{"formula": "thermal ALD of Pt on Pt(111) from Pt(CH3)2(CO)2, then H2O2", "case": "doses: 10 Pa for 2 s then 100 Pa for 10 s, with 5 s purges", "xc": "a mean-field microkinetic model on r2SCAN+rVV10//rev-vdW-DF2 (worse than guessing on published processes)", "remark": "this model missed its lab check; the model has no sink for the precursor's carbon, so any that stays limits growth; no sign that the precursor is stable; saturation is unsure, as dense layers rebuild the surface", "high-temperature end of the ALD window for a scan from 50 to 400 °C [°C]": 400}
{"formula": "thermal NiCp2/H2 ALD of Ni on Ni(111)", "case": "doses: 10 Pa for 2 s then 100 Pa for 10 s, with 5 s purges", "xc": "a mean-field microkinetic model on optB88-vdW//rev-vdW-DF2 (worse than guessing on published processes)", "remark": "this model missed its lab check; the model has no sink for the precursor's carbon, so any that stays limits growth; no sign that the precursor is stable", "high-temperature end of the ALD window for a scan from 50 to 400 °C [°C]": 400}
{"formula": "two-step (AB) thermal ALD of Rh on single-crystal Rh(100), A = Rh(CH2CHCH2)3, B = O3", "case": "doses: 10 Pa for 2 s then 100 Pa for 10 s, with 5 s purges", "xc": "a mean-field microkinetic model on optB88-vdW//rev-vdW-DF2 (worse than guessing on published processes)", "remark": "this model missed its lab check; the precursor already loosens a ligand as it lands; the model has no sink for the precursor's carbon, so any that stays limits growth; no sign that the precursor is stable; saturation is unsure, as dense layers rebuild the surface", "high-temperature end of the ALD window for a scan from 50 to 400 °C [°C]": 400}